Computed values

When YGaN2 (R-3m) is calculated with TPSS, the CBM effective mass is 0.41 mₑ.
We ran r²SCAN on BiCo (P6₃/mmc) and found that its cell volume per atom is 18.5 Å^3/atom.
We ran PBEsol on NiMn (Amm2) (+3% axial strain along [010] at fixed cross-section) (remark: doubtful: the average over energy may be far from the value at the Fermi level itself, and can even change the other way) and found that its electronic density of states near the Fermi level (within about 0.4 eV) is 1.239 states/eV per atom.
We ran PBE on Cd₂STe (Cm) and found that its cell volume per atom is 25.6 Å^3/atom.
As measured, KCl (Fm-3m) has an electron mass of 0.922 m_e (polaron mass, cyclotron resonance). We ran PBE on rock-salt KCl (Fm3̄m) and found that its CBM effective mass is 0.46 mₑ.
We ran LDA on In₂B₃Al₃N₈ (Pm) and found that its calculated bandgap energy is 0.85 eV.
We ran LDA on NbHfSr₂O₆ (P4/mmm) (+1.5% [110] uniaxial strain) and found that its calculated bandgap energy is 0.00 eV.
We ran PBE on Nb₂Ta₂ZrN₅ (R3m) and found that its ΔE_f is -1.07 eV per atom.